## Ag1 Au1 C2 Ir2 Y4 (space group I4/mmm)
r²SCAN results
remark: doubtful: the cell and its end members may not have kept one structure
mixing energy relative to Y₂IrAuC and Y₂IrAgC in the P4/mmm structure: -0.876 meV/atom